Calculated properties

the aqueous cleavage of the Si-Si bond of Si(OH)3-SiH3 (a cluster model of silicon) by acid hydrolysis with H3O⁺, 3 further explicit waters, etchant at 1 mol/L, associative path
functional: PBE0-D3(BJ)/SMD//B3LYP-D4
remark: this method missed its lab check; probably too high, as the hydronium must stay beside the bond
G(reactant complex) − G(separated reactants) at 25 °C: 21.8 kJ mol⁻¹
Gibbs energy of activation for TS1 measured from the separated reactants (Si-O formation and H transfer, 25 °C): 83.7 kJ mol⁻¹
ΔGIM relative to the sum of the isolated reactants (adduct intermediate, T = 25 °C): 79.4 kJ mol⁻¹
Gibbs free energy of TS2 (Si–Si cleavage with 3 H transfers) relative to the separated reactants at 25 °C: 138.2 kJ mol⁻¹
relative free energy of the product complex (PC) at 25 °C, with the sum of the isolated reactants set to zero: -55.0 kJ mol⁻¹

aqueous Si-O hydrolysis of low-k OSG (cluster model Si(CH3)2F-OSiH3), neat H₂O, associative path, 3 added explicit H₂O
functional: ωB97M-V/C-PCM//B3LYP-D4
remark: this method missed its lab check
G(reactant complex) − G(separated reactants) at 25 °C: 33.9 kJ mol⁻¹
ΔG(separated reactants → TS1) for Si-O formation with 2 H transfers at 25 °C: 116.6 kJ mol⁻¹
ΔGIM relative to the sum of the isolated reactants (adduct intermediate, T = 25 °C): 104.4 kJ mol⁻¹
relative free energy of the product complex (PC) at 25 °C, with the sum of the isolated reactants set to zero: 32.6 kJ mol⁻¹

splitting of the Si–Si bond of the SiGe model cluster Si(GeH3)2(OH)-SiH3 in water with HF2⁻ as the etching species, microsolvated by 3 extra waters, 1 mol/L etchant, associative route
functional: ωB97M-V/C-PCM//B3LYP-D4
remark: this method missed its lab check
G(reactant complex) − G(separated reactants) at 25 °C: 21.8 kJ mol⁻¹
ΔG(separated reactants → TS1) for Si-F formation with 2 H transfers at 25 °C: 48.9 kJ mol⁻¹
relative Gibbs energy of intermediate 1 (adduct, 25 °C, separated reactants = 0): 31.2 kJ mol⁻¹
relative Gibbs energy of TS2 (Si-Si cleavage, 25 °C, separated reactants = 0): 74.7 kJ mol⁻¹
free energy of intermediate 2, with the bond cleaved and a new group on the centre, relative to the isolated reactants at 25 °C: 68.7 kJ mol⁻¹
relative free energy of the product complex (PC) at 25 °C, with the sum of the isolated reactants set to zero: -96.6 kJ mol⁻¹

wet-etch step in which aqueous OH⁻ breaks the In-As bond of the InAs cluster model InCl2(H2O)-AsH2, extra explicit H2O: 3, etchant: 1 mol/L, reaction type: hydrolysis
functional: r2SCAN-D4/SMD//B3LYP-D4
remark: this method missed its lab check; includes the metal's uptake of water; the metal may hold too few waters
G(reactant complex) − G(separated reactants) at 25 °C: -41.5 kJ mol⁻¹
Gibbs energy of the first transition state relative to the separated reactants (3 H transfers, 25 °C): 58.3 kJ/mol
ΔG(separated reactants → intermediate) at 25 °C (bond intact, no new groups on the metal other than aqua ligands): 8.7 kJ mol⁻¹
ΔG of TS2 vs. separated reactants (In–As cleavage, 25 °C): 13.0 kJ mol⁻¹
relative free energy of the product complex (PC) at 25 °C, with the sum of the isolated reactants set to zero: 1.4 kJ mol⁻¹

the aqueous cleavage of the Ge-Ge bond of Ge(OH)3-GeH3 (a cluster model of germanium) by HF2⁻, 3 further explicit waters, etchant at 1 mol/L, associative path
functional: ωB97M-V/C-PCM//B3LYP-D4
remark: this method missed its lab check
G(reactant complex) − G(separated reactants) at 25 °C: 10.3 kJ mol⁻¹
Gibbs energy of activation Δ‡G for TS1 measured from the isolated reactants (formation of the Ge-F bond, 25 °C): 39.8 kJ mol⁻¹
relative Gibbs energy of intermediate 1 (adduct, 25 °C, separated reactants = 0): 17.7 kJ mol⁻¹
relative Gibbs energy of TS2 (Ge-Ge cleavage, 25 °C, separated reactants = 0): 122.6 kJ mol⁻¹
free energy of intermediate 2, with the bond cleaved and a new group on the centre, relative to the isolated reactants at 25 °C: 125.8 kJ mol⁻¹
G(TS3, H transfer) − G(isolated reactants) at 25 °C: 122.8 kJ mol⁻¹

oxidative attack of peracetic acid on the Ge–Si bond of GeH2(OH)–SiH3 (a cluster mimicking SiGe) in aqueous medium, extra explicit H2O: 3, etchant: 1 mol/L, reaction type: multistep oxidation
functional: r2SCAN-D4/SMD//B3LYP-D4
remark: this method missed its lab check
G(reactant complex) − G(separated reactants) at 25 °C: 19.2 kJ mol⁻¹
Gibbs energy of activation Δ‡G for TS1 measured from the isolated reactants (formation of the Si-O bond, 25 °C): 66.9 kJ mol⁻¹
ΔG(INT) vs. separated reactants (bond intact, 25 °C): 47.8 kJ mol⁻¹
Gibbs energy of the second transition state relative to the separated reactants (Ge-O forms, Ge-Si breaks, O-O breaks and 2 H transfers, 25 °C): 38.7 kJ/mol
relative free energy of the product complex (PC) at 25 °C, with the sum of the isolated reactants set to zero: -424.2 kJ mol⁻¹

the aqueous cleavage of the Si-Si bond of Si(SiH3)F2-SiH3 (a cluster model of silicon) by HF, 2 further explicit waters, etchant at 1 mol/L, associative path
functional: r2SCAN-D4/SMD//B3LYP-D4
remark: this method missed its lab check
G(reactant complex) − G(separated reactants) at 25 °C: 21.6 kJ mol⁻¹
Gibbs energy of activation for TS1 measured from the separated reactants (Si-F formation and H transfer, 25 °C): 24.9 kJ mol⁻¹
ΔGIM relative to the sum of the isolated reactants (adduct intermediate, T = 25 °C): 22.7 kJ mol⁻¹
ΔG‡ measured from the separated reactants at 25 °C (TS2: Si–Si scission and H transfer): 79.6 kJ mol⁻¹
relative free energy of the product complex (PC) at 25 °C, with the sum of the isolated reactants set to zero: -93.0 kJ mol⁻¹

aqueous Si-Br bond breaking on post-halogen-etch Si (Si(SiH3)3-Br cluster) with HF as the attacking species, no further explicit waters, etchant at 1 mol/L, direct path with no adduct
functional: ωB97M-V/SMD//B3LYP-D4
remark: this method missed its lab check
G(reactant complex) − G(separated reactants) at 25 °C: 24.1 kJ mol⁻¹
Gibbs energy of activation Δ‡G at 25 °C referenced to the separated reactants (Si–F bond making, Si–Br bond breaking, hydrogen transfer): 148.7 kJ mol⁻¹
relative free energy of the product complex (PC) at 25 °C, with the sum of the isolated reactants set to zero: 15.9 kJ mol⁻¹

breaking of the Ga-N bond in a cluster model of GaN, Ga(OH)2(H2O)-NHGa(OH)2(H2O), on reaction with HCl in the aqueous phase, explicit solvation by 3 extra waters, 1 molar etchant in preassociated form, bond from metal to entering group formed first
functional: ωB97M-V/C-PCM//B3LYP-D4
remark: this method missed its lab check; includes the metal's uptake of water; the metal may hold too few waters; forms with a further bridge, which can be much lower, were left out
G(reactant complex) − G(separated reactants) at 25 °C: -18.6 kJ mol⁻¹
relative Gibbs energy ΔG of the intermediate (bond uncleaved, incoming non-water group bound to the metal, 25 °C, separated reactants as zero): -53.8 kJ mol⁻¹
ΔG of TS2 vs. separated reactants (Ga–N cleavage, 25 °C): -16.5 kJ mol⁻¹
relative free energy of the product complex (PC) at 25 °C, with the sum of the isolated reactants set to zero: -71.9 kJ mol⁻¹

the aqueous cleavage of the Si-N bond of Si(NH2)3-NH2 (a cluster model of silicon nitride) by F⁻ with NH4⁺, 3 further explicit waters, etchant at 1 mol/L, its parts already together, associative path
functional: ωB97M-V/SMD//B3LYP-D4
remark: this method missed its lab check
G(reactant complex) − G(separated reactants) at 25 °C: 19.0 kJ mol⁻¹
Gibbs energy of activation Δ‡G for TS1 measured from the isolated reactants (formation of the Si-F bond, 25 °C): 38.3 kJ mol⁻¹
relative Gibbs energy of intermediate 1 (adduct, 25 °C, separated reactants = 0): -12.6 kJ mol⁻¹
Gibbs free energy of the second intermediate (adduct) relative to the separated reactants at 25 °C: -11.6 kJ mol⁻¹
ΔG of TS2 vs. separated reactants (Si–N cleavage, 25 °C): 0.7 kJ mol⁻¹
relative free energy of the product complex (PC) at 25 °C, with the sum of the isolated reactants set to zero: -52.6 kJ mol⁻¹

aqueous cleavage of the Si-O bond of Si(CH2Cl)(OH)2-OSiH3 (a cluster model of a low-k film or a silane's monolayer) by H3PO4, microsolvated by 3 extra waters, 1 mol/L etchant, associative route
functional: LC-ωPBE-D3(BJ)/SMD//B3LYP-D4
remark: this method missed its lab check
G(reactant complex) − G(separated reactants) at 25 °C: 20.6 kJ mol⁻¹
Gibbs energy of activation Δ‡G for TS1 measured from the isolated reactants (formation of the Si-O bond, 25 °C): 58.5 kJ mol⁻¹
ΔGIM relative to the sum of the isolated reactants (adduct intermediate, T = 25 °C): 51.9 kJ mol⁻¹
free energy of the second transition state (Si–O bond breaking and hydrogen transfer) with respect to the isolated reactants at 25 °C: 76.4 kJ mol⁻¹
relative free energy of the product complex (PC) at 25 °C, with the sum of the isolated reactants set to zero: 26.1 kJ mol⁻¹

the aqueous cleavage of the Si-O bond of Si(CH=CH2)(OH)2-OSiH3 (a cluster model of a low-k film or a silane's monolayer) by F⁻, 3 further explicit waters, etchant at 1 mol/L, associative path
functional: DLPNO-CCSD(T)/CBS//B3LYP-D4 plus ωB97M-V/SMD solvation
remark: this method missed its lab check
G(reactant complex) − G(separated reactants) at 25 °C: 20.6 kJ mol⁻¹
Gibbs energy of activation Δ‡G for TS1 measured from the isolated reactants (formation of the Si-F bond, 25 °C): 44.2 kJ mol⁻¹
ΔGIM relative to the sum of the isolated reactants (adduct intermediate, T = 25 °C): 35.9 kJ mol⁻¹
ΔG of TS2 vs. separated reactants (Si–O cleavage, 25 °C): 63.5 kJ mol⁻¹
relative free energy of the product complex (PC) at 25 °C, with the sum of the isolated reactants set to zero: 33.0 kJ mol⁻¹

breaking of the W-O bond in a cluster model of WO3, WO2(OH)-OWO2OH, on reaction with NH3 in the aqueous phase, 3 additional explicit water molecules, 1 M etchant, pathway in which the metal first binds the incoming group
functional: r2SCAN-D4/SMD//B3LYP-D4
remark: this method missed its lab check; includes the metal's uptake of water; the metal may hold too few waters; forms with a further bridge, which can be much lower, were left out
G(reactant complex) − G(separated reactants) at 25 °C: -71.7 kJ mol⁻¹
Gibbs energy of activation for TS1 measured from the separated reactants (W-N formation and H transfer, 25 °C): 5.3 kJ mol⁻¹
relative Gibbs energy ΔG of the intermediate (bond uncleaved, incoming non-water group bound to the metal, 25 °C, separated reactants as zero): -56.5 kJ mol⁻¹
ΔG of TS2 vs. separated reactants (W–O cleavage, 25 °C): -10.0 kJ mol⁻¹
relative free energy of the product complex (PC) at 25 °C, with the sum of the isolated reactants set to zero: -37.8 kJ mol⁻¹

Si-N bond breaking by HF(aq) plus H3O⁺(aq) in SiCN modeled as a Si(OH)3-NHCH3 cluster, extra explicit H2O: 3, etchant: 1 mol/L, preassociated, mechanism: associative
functional: LC-ωPBE-D3(BJ)/SMD//B3LYP-D4
remark: this method missed its lab check
G(reactant complex) − G(separated reactants) at 25 °C: -32.9 kJ mol⁻¹
Gibbs energy of activation for TS1 measured from the separated reactants (Si-F formation and H transfer, 25 °C): -16.5 kJ mol⁻¹
ΔGIM relative to the sum of the isolated reactants (adduct intermediate, T = 25 °C): -70.2 kJ mol⁻¹
free energy of the second transition state (Si–N bond breaking and hydrogen transfer) with respect to the isolated reactants at 25 °C: -25.4 kJ mol⁻¹
relative free energy of the product complex (PC) at 25 °C, with the sum of the isolated reactants set to zero: -116.6 kJ mol⁻¹

breaking of the Si-Sn bond in a cluster model of SiGeSn, SiH2(OH)-SnH3, on reaction with HF in the aqueous phase, microsolvated by 3 extra waters, 1 mol/L etchant, associative route
functional: ωB97M-V/C-PCM//B3LYP-D4
remark: this method missed its lab check
G(reactant complex) − G(separated reactants) at 25 °C: 25.7 kJ mol⁻¹
relative Gibbs energy of intermediate 1 (adduct, 25 °C, separated reactants = 0): 67.8 kJ mol⁻¹
Gibbs free energy of the second intermediate (adduct) relative to the separated reactants at 25 °C: 10.5 kJ mol⁻¹
G(TS3, Si-Sn breaking + H transfer) − G(separated reactants) at 25 °C: 43.5 kJ mol⁻¹
relative Gibbs energy of IM3 at 25 °C (bond broken, new group bound to the center, separated reactants = 0): 26.8 kJ mol⁻¹
TS4 Gibbs energy ΔG referenced to the separate reactants at 25 °C (transfer of hydrogen): 26.7 kJ mol⁻¹

the aqueous cleavage of the Si-N bond of Si(NH2)3-NH2 (a cluster model of silicon nitride) by HCl, 3 further explicit waters, etchant at 1 mol/L, its parts already together, direct path with no adduct
functional: r2SCAN-D4/SMD//B3LYP-D4
remark: this method missed its lab check
G(reactant complex) − G(separated reactants) at 25 °C: -36.7 kJ mol⁻¹
free-energy barrier from the separated reactants for Si–Cl bond formation and Si–N bond cleavage at 25 °C: 17.3 kJ mol⁻¹
relative free energy of the product complex (PC) at 25 °C, with the sum of the isolated reactants set to zero: -56.5 kJ mol⁻¹